First-principles data

r2SCAN molecular dynamics run on Si(100)-(2×1) with Br-saturated dimers (1 Br on each dimer Si), one impact of a neutral 25 eV Ne atom, θ_i = 0°, b = 0.93 Å from Br at +2.1 Å and 0.70 Å from Si at 0 Å relative to the top, T_slab = 0 K, depth positive below the host's top atom and negative above (remark: one trajectory, not a mean) finished: distance from the projectile to its nearest atom (at 25.3 fs) = 2.11 Å, distance from the projectile to its nearest atom (at 30.5 fs) = 2.59 Å, distance from the projectile to its nearest atom (at 68.4 fs) = 2.01 Å, distance from the projectile to its nearest atom (at 113.5 fs) = 2.30 Å, distance from the projectile to its nearest atom (at 165.4 fs) = 2.82 Å, distance from the projectile to its nearest atom (at 208.8 fs) = 3.68 Å
r2SCAN molecular dynamics run on 1L-WSe₂, one impact of a neutral 25 eV H atom, normal incidence (polar angle 0°), impact parameter 0.1 Å to the highest W atom and 1.84 Å and 1.87 Å to two top-layer Se atoms, slab temperature 0 K, depths below the host's topmost atom, negative above (remark: one trajectory, not a mean) finished: distance from the projectile to its nearest atom (at 5.4 fs) = 0.82 Å, distance from the projectile to its nearest atom (at 6.5 fs) = 1.23 Å, distance from the projectile to its nearest atom (at 7.4 fs) = 1.67 Å, distance from the projectile to its nearest atom (at 8.3 fs) = 1.76 Å, distance from the projectile to its nearest atom (at 10.2 fs) = 2.47 Å, distance from the projectile to its nearest atom (at 11.1 fs) = 2.96 Å
r2SCAN molecular dynamics run on isolated h-BN monolayer, one impact of a neutral 25 eV Ne atom, incident along the surface normal, aim point 0.1 Å from the topmost B, trajectory 0.10 Å from a top B and 1.38 Å from a top N, T = 0 K, depth measured down from the topmost host atom (negative above) (remark: one trajectory, not a mean) finished: distance from the projectile to its nearest atom (at 49.7 fs) = 3.13 Å
r2SCAN molecular dynamics run on rearranged NH₂/NH-functionalized a-Si₃N₄ surface, one impact of a neutral 25 eV Ne atom, incident at 90° to the surface plane, undeflected path 1.12 Å from N and 0.41 Å from Si, respectively 4.2 and 5.2 Å beneath the highest host atom, depth positive below that atom, target temperature 0 K (remark: one trajectory, not a mean; a learned potential made the glass) finished: distance from the projectile to its nearest atom (at 147.4 fs) = 3.12 Å
r2SCAN molecular dynamics run on restructured form of amorphous Al₂O₃ with F, one impact of a neutral 25 eV Ar atom, perpendicular incidence, target point 0.1 Å from the highest Al, line 0.84 Å from F lying 1.3 Å above the top and 0.10 Å from Al lying at the top, substrate at 0 K, depth zero at the host's highest atom and negative above it (remark: one trajectory, not a mean; a learned potential made the glass) finished: distance from the projectile to its nearest atom (at 63.4 fs) = 2.60 Å, distance from the projectile to its nearest atom (at 91.9 fs) = 2.35 Å, distance from the projectile to its nearest atom (at 120.9 fs) = 2.95 Å, distance from the projectile to its nearest atom (at 146 fs) = 3.42 Å, distance from the projectile to its nearest atom (at 173.7 fs) = 3.90 Å
r2SCAN molecular dynamics run on clean Mo(110), one impact of a neutral 75 eV Ar atom, θ_i = 0° from the normal, aim point 0.1 Å off the center of the widest top-layer gap, impact parameter b = 1.56 Å (top Mo) and 1.72 Å (top Mo), T_slab = 0 K, depth = 0 at the topmost host atom, positive downward (remark: one trajectory, not a mean) finished: distance from the projectile to its nearest atom (at 22.1 fs) = 1.67 Å, distance from the projectile to its nearest atom (at 26.4 fs) = 1.61 Å, distance from the projectile to its nearest atom (at 30.4 fs) = 1.31 Å, distance from the projectile to its nearest atom (at 68.8 fs) = 2.51 Å, distance from the projectile to its nearest atom (at 163.4 fs) = 2.57 Å, distance from the projectile to its nearest atom (at 225.9 fs) = 3.10 Å
r2SCAN molecular dynamics run on clean Cu(100), one impact of a neutral 25 eV Ar atom, incidence: normal, aim offset: 0.1 Å from the highest Cu, impact parameters: 0.10 Å (Cu, top) and 1.69 Å (Cu, 1.8 Å below top), slab: 0 K, depth origin: highest host atom (negative = above) (remark: one trajectory, not a mean) finished: distance from the projectile to its nearest atom (at 45.6 fs) = 2.82 Å, distance from the projectile to its nearest atom (at 63.2 fs) = 3.15 Å, distance from the projectile to its nearest atom (at 79.6 fs) = 3.55 Å, distance from the projectile to its nearest atom (at 95.6 fs) = 4.00 Å
r2SCAN molecular dynamics run on surface-fluorinated monoclinic HfO₂(1̄11) (F areal density 18.3 nm⁻²), one impact of a neutral 25 eV Ar atom, 55° from the surface normal, b = 1.61 Å from F (1.2 Å above the top) and b = 1.79 Å from F (0.3 Å above the top), T_slab = 0 K, depth below the uppermost host atom, negative above (remark: one trajectory, not a mean) finished: distance from the projectile to its nearest atom (at 36.9 fs) = 1.89 Å, distance from the projectile to its nearest atom (at 43.4 fs) = 1.98 Å, distance from the projectile to its nearest atom (at 53.5 fs) = 1.66 Å, distance from the projectile to its nearest atom (at 83.9 fs) = 2.40 Å, distance from the projectile to its nearest atom (at 113.8 fs) = 2.63 Å, distance from the projectile to its nearest atom (at 137.8 fs) = 3.65 Å
r2SCAN molecular dynamics run on initially bare Ru(0001) after adding 15.9 O per nm², one impact of a neutral 25 eV Ar atom, θ_i = 0°, b = 0.79 Å from O at +1.2 Å and 0.77 Å from Ru at 0 Å relative to the top, T_slab = 0 K, depth positive below the host's top atom and negative above (remark: one trajectory, not a mean) finished: distance from the projectile to its nearest atom (at 56.9 fs) = 2.52 Å, distance from the projectile to its nearest atom (at 71.9 fs) = 2.77 Å, distance from the projectile to its nearest atom (at 86.9 fs) = 3.21 Å, distance from the projectile to its nearest atom (at 101.7 fs) = 3.81 Å
r2SCAN molecular dynamics run on bare (100)-oriented TiN surface, one impact of a neutral 25 eV Ar atom, at normal incidence, aiming point 0.1 Å from the highest-lying atom (N), impact line 0.10 Å from top N and 0.10 Å from Ti 2.2 Å deeper than the top, slab temperature 0 K, depths taken below the host's highest atom, negative above it (remark: one trajectory, not a mean) finished: distance from the projectile to its nearest atom (at 1.2 fs) = 3.57 Å, distance from the projectile to its nearest atom (at 7.1 fs) = 2.92 Å, distance from the projectile to its nearest atom (at 13.1 fs) = 2.29 Å, distance from the projectile to its nearest atom (at 19.4 fs) = 1.77 Å, distance from the projectile to its nearest atom (at 23.9 fs) = 1.66 Å, distance from the projectile to its nearest atom (at 28.5 fs) = 1.79 Å
r2SCAN molecular dynamics run on Cl:Si₀.₅Ge₀.₅(100)-2×1 with one terminal Cl on each of the two atoms of every dimer, one impact of a neutral 50 eV Ar atom, 75° from the surface normal, b = 1.96 Å from Cl (2.0 Å above the top) and b = 1.78 Å from Cl (1.9 Å above the top), T_slab = 0 K, depth below the uppermost host atom, negative above (remark: one trajectory, not a mean) finished: distance from the projectile to its nearest atom (at 137.9 fs) = 4.05 Å
r2SCAN molecular dynamics run on α-cristobalite SiO₂ (101) with 4.9 Q3 silanols/nm², after 2.5 HCl/nm² was added, one impact of a neutral 50 eV Ar atom, incident along the normal, on a line that passes 1.64 Å from O 0.3 Å below the top and 1.97 Å from H at the top, slab at 0 K, depths below the host's highest atom, negative above it (remark: one trajectory, not a mean) finished: distance from the projectile to its nearest atom (at 0.8 fs) = 3.30 Å, distance from the projectile to its nearest atom (at 5 fs) = 2.98 Å, distance from the projectile to its nearest atom (at 9.2 fs) = 2.79 Å, distance from the projectile to its nearest atom (at 13.4 fs) = 2.74 Å, distance from the projectile to its nearest atom (at 17.6 fs) = 2.37 Å, distance from the projectile to its nearest atom (at 21.8 fs) = 2.00 Å
r2SCAN molecular dynamics run on single free layer of graphene, one impact of a neutral 25 eV Cl atom, incidence along the surface normal, impact parameters of 1.10 Å and 1.11 Å with respect to two first-layer C atoms, surface temperature 0 K, depth counted downward from the top host atom (remark: one trajectory, not a mean) finished: distance from the projectile to its nearest atom (at 52.9 fs) = 2.25 Å, distance from the projectile to its nearest atom (at 73 fs) = 2.80 Å, distance from the projectile to its nearest atom (at 90 fs) = 3.36 Å